## Cl-decorated Σ5 (310)[001] symmetric tilt GB in face-centred cubic Ir, substitutional (Ir replaced), solute loading 4.28 atoms per nm²
PBEsol + spin-orbit coupling + Landauer transport results
remark: the same calculation in r2SCAN missed its lab check on pure metals' clean boundaries; the solute changed the boundary's structure; the functionals differ widely on the added resistance; may not be converged
solute-induced increase in specific grain boundary resistance: 0.075 fΩ m²
resistance-area product: 0.901 fΩ m²
mean electron reflectivity: 63.7 %
conductance per area from the Landauer formula: 0.7070 ×10¹⁵ S/m²

## anatase (titanium dioxide), F replacing O next to interstitial H, net charge +2, C1 with pseudo-Cs symmetry
RPBE at r2SCAN's lattice results
remark: the defect's name may not fit its relaxed structure
d(H–O) at the defect: 0.981 angstrom
d(H···O) from the defect H to the closest acceptor it faces: 2.163 angstrom
average distance between the defect F atom and 2 neighboring Ti atoms: 2.073 angstrom

## interstitial C near the interface of SiO2 on the polar faces of 4H-SiC, 2.1 Å into the amorphous SiO2 from interface 1, the Si face, (0001), of 4H-SiC against SiO2, bonded to 1 O at charge +2, bonded to 1 H + 1 O + 1 Si at charge -1, Fermi level at the VBM of 4H-SiC, against graphite
HISS results
remark: one site in one model; probably a metastable form; the defect moves or rebonds away from this site; not checked against measurements
E^f (q = +1): 2.13 eV

## conversion of the ring species cyclo[CH2CH2CHCHCH2CHCHCH]* to cyclo[CCH2CH2CHCHCHCH2CH]* with release of H* onto Al/Ir-terminated IrAl(110)
harmonic transition-state theory on rev-vdW-DF2 results
remark: this method missed its lab check on barriers
log10 of the forward rate constant in s⁻¹ at 200 °C: 10.0
log10 of the forward rate constant in s⁻¹ at 300 °C: 10.5
log10 of the forward rate constant in s⁻¹ at 400 °C: 10.9
base-10 logarithm of the per-site reverse rate constant in s⁻¹ at 300 °C and unit coverages: 6.4